Simulation summary

Calculations on an In atom (bonded to 5 O at 2.04 to 2.29 Å) in low-density amorphous InGaZnO4 (5.53 g/cm³) (defect-free, quenched sample 2) with HSE06 on r²SCAN geometries (remark: such values missed their lab check, which had only other elements; a learned potential made the glass) yield a ¹¹⁵In quadrupolar coupling constant C_Q of 393 MHz.